crystal & symmetry & case & method & remark & result \\
\hline
Co2PdNi2 & R-3m & (10-11) surface, 4.4 Å film & PET-OMat-S (machine-learned potential) & - & surface energy γ 2.1 J/m² \\
Sn₂PtIrMg₄ & P6̄m2 & Mn replacing Ir, 1 in 4 & r2SCAN meta-GGA & doubtful & net magnetic moment of the simulation cell (spin only) 2.819 Bohr magnetons \\
ZnMgSSe & P6₃mc & neutral antisite Mg on the Zn sublattice, 32-atom cell & DD-RSH-CAM & - & calculated widest DOS gap near the Fermi level EF 3.819 eV; calculated energy gap between occupied and unoccupied states 3.819 eV \\
Zn₃La₂Mg₃ & R3m & - & DFT (PBEsol) & - & density of states within about 0.4 eV of the Fermi energy 0.453 states/eV per atom \\
SnCoTcTi (110) & F4̄3m & 6.5 Å film & r2SCAN meta-GGA & - & mean nearest-neighbour distance 2.560 Å; extent of the slab's atomic coordinates along the surface normal 4.874 Å; separation of the closest pair of atoms 2.493 Å \\
Sc₃As₂Te & P6₃/mmc & Se replacing Te, 1 in 8 & DFT-LDA & doubtful: it includes the strain energy of another functional's geometry & substitution energy E_sub -0.7 eV \\
Al₅Ru₆W (010) & Cmmm & 6.3 Å film & HSE06 hybrid DFT & - & density of states within about 0.2 eV of the Fermi energy 0.372 states/eV per atom \\
PtCs₂IClBr₂ & Pm & - & DFT (PBEsol) & doubtful & me* 0.76 m_e \\
WSTe & Imm2 & 2D slab, 2 layers & r2SCAN+D3(BJ) & - & mean nearest-neighbour distance 2.504 Å; vertical distance between the top and bottom atoms 10.60 Å; mean spacing of neighbouring layers 6.814 Å \\
RuV₅Ge₂ & P4̄m2 & - & HSE06 hybrid DFT & - & density of states within about 0.4 eV of the Fermi energy 0.397 states/eV per atom \\
Cu₂Ir₇La₃ & C2/m & neutral antisite Cu on the La sublattice (20-fold site), 36-atom cell, from the pure elements & HSE06 hybrid DFT & doubtful: it includes the strain energy of another functional's geometry & defect formation energy 5.1 eV \\
SnAg₆Sb & P4/mmm & Cd replacing Sn, 1 in 4 & AM05 & doubtful: it includes the strain energy of another functional's geometry & substitution energy E_sub 0.0 eV \\
SnSe & P2₁/m & 2D slab, 1 layer & r2SCAN+rVV10 & doubtful: the cells may differ in a second way, such as a distortion that only some of them made, so their differences needn't come from the stated change & harmonic average of the effective mass of holes over crystal directions 0.108 m_e \\
cubic BaSnO3 & Pm-3m & W substituting for Sn, 1 in 8 & DFT (PBEsol) & doubtful & substitution energy E_sub -0.9 eV \\
Pt₂Ti₂Mg (100) & P4/mbm & 11.3 Å film & DFT (PBEsol) & - & surface energy γ 2.4 J/m² \\
SnGeSi5C3 & Cm & - & PET-MAD-S 1.6 (machine-learned potential) & - & polycrystalline shear wave velocity 4.504 km s⁻¹; Debye temperature (elastic) 602.7 K \\
MoNiB2 & Pnma & (001) surface, 13.4 Å film & r2SCAN-L & - & density of states within about 0.2 eV of the Fermi energy 0.322 states/eV per atom \\
Pt₂Sc₃ & - & (101̄0) slab, about 12 Å thick & vdW-DF3-opt2 & - & WF 4.0 eV \\
Sn₂CuPdLa (010) & P2₁/m & 13.4 Å film & r2SCAN meta-GGA & - & density of states within about 0.2 eV of the Fermi energy 0.528 states/eV per atom \\
MoBe₁₂ & I4/mmm & neutral Be-site vacancy (14-fold site), 52-atom cell & HSE06 hybrid DFT & - & density of states within about 0.4 eV of the Fermi energy 0.131 states/eV per atom \\
Ag₂SrGeS₄ (001) & I222 & 11.4 Å film & r2SCAN meta-GGA & - & surface energy γ 0.4 J/m² \\
Cu₃GaOs₄La₂C₂ & I4mm & - & HSEsol+SOC & doubtful: it includes the strain energy of another functional's geometry & energy relative to the composition-weighted average of LaOs₂Ga₂C and LaOs₂Cu₂C in their P4/mmm forms -41.81 meV atom⁻¹ \\
Al₂CuCoRu₂ & P4/mmm & - & r2SCAN+rVV10 & - & volume 12 A^3/atom \\
Pb4SnSe4Te & Cm & (010) surface, 8.7 Å film & HSE06 hybrid DFT & - & electron affinity (EA) 3.4 eV \\
Ni₄Co₄Ti & I4/mmm & - & SOGGA & - & magnetic moment per atom 0.7 μB/atom \\
SnZrO₄ (110) & C2/c & 9.2 Å film & HISS & - & electron affinity (EA) 2.4 eV \\
AlGaAg₂Se₄ & I4̄ & neutral Al-site vacancy, 32-atom cell, from the pure elements & PET-MAD-S 1.6 (machine-learned potential) & - & defect formation energy 4.4 eV \\
Ti2PdCu2Zn2 & R-3m & neutral Pd-on-Zn antisite, 28-atom cell & r2SCAN meta-GGA & - & average outward displacement of the defect's nearest neighbors 0.001 Å; maximum change in position of a host atom 0.406 Å \\
Al₄N₂PAs & R3m & Ga replacing Al (site 4 of 4), 1 in 16 & r2SCAN meta-GGA & - & density of states within about 0.4 eV of the Fermi energy 0.072 states/eV per atom \\
CaPtGa6 & P4/mmm & Co substituting for Pt, 1 in 4 & DFT (PBEsol) & - & density of states within about 0.4 eV of the Fermi energy 0.306 states/eV per atom \\
RhMn₅ & P6̄2m & - & SevenNet-0 (machine-learned potential) & without LO-TO splitting & top zone-centre optical mode 297 cm^-1 \\
Fe₃HoBC & P6₃/mmc & - & r2SCAN meta-GGA & - & heat of formation 0.0 eV atom⁻¹ \\